First-principles data

* (001) NbSiAs surface (P4/nmm), slab: large: BEEF-vdW, on RPBE's structures adsorption energy ΔE_H calculated with the BEEF-vdW functional 0.13 eV, BEEF-vdW adsorption energy of OH 0.37 eV, BEEF-vdW adsorption energy of H relative to that of OH -0.24 eV
* (210) PtBaSb surface (P2$_{1}$3), slab: large: BEEF-vdW, on RPBE's structures adsorption energy ΔE_H calculated with the BEEF-vdW functional -0.05 eV, BEEF-vdW adsorption energy of CO -0.73 eV, BEEF-vdW adsorption energy of H relative to that of CO 0.69 eV
* (111) In$_{2}$Pd$_{6}$B surface (Fm$\bar{3}$m), slab: large: BEEF-vdW, on RPBE's structures adsorption energy ΔE_H calculated with the BEEF-vdW functional -0.38 eV, BEEF-vdW adsorption energy of CO -1.03 eV, BEEF-vdW adsorption energy of H relative to that of CO 0.64 eV
* Ti2PN (P63/mmc), (10-10) surface, slab: large: BEEF-vdW, on RPBE's structures adsorption energy ΔE_H calculated with the BEEF-vdW functional -0.21 eV
* (11$\bar{2}$1) Al$_{2}$Au$_{6}$Cu surface (P$\bar{6}$2m), slab: large: BEEF-vdW, on RPBE's structures adsorption energy ΔE_H calculated with the BEEF-vdW functional 0.20 eV, BEEF-vdW adsorption energy of CO -0.33 eV, BEEF-vdW adsorption energy of H relative to that of CO 0.53 eV
* Pt4Sn3Sb (P63/mmc), (10-10) surface, slab: large: BEEF-vdW, on RPBE's structures adsorption energy ΔE_H calculated with the BEEF-vdW functional -0.10 eV, BEEF-vdW adsorption energy of CO -0.73 eV, BEEF-vdW adsorption energy of H relative to that of CO 0.63 eV
* (0001) Ni$_{6}$Co$_{14}$Fe$_{3}$B$_{6}$ surface (R$\bar{3}$m): BEEF-vdW, on RPBE's structures adsorption energy ΔE_H calculated with the BEEF-vdW functional -0.49 eV, BEEF-vdW adsorption energy of OH -0.43 eV, BEEF-vdW adsorption energy of H relative to that of OH -0.05 eV
* (011) orthorhombic PtGe surface, slab: large: BEEF-vdW, on RPBE's structures adsorption energy ΔE_H calculated with the BEEF-vdW functional 0.01 eV, BEEF-vdW adsorption energy of CO -0.47 eV, BEEF-vdW adsorption energy of H relative to that of CO 0.48 eV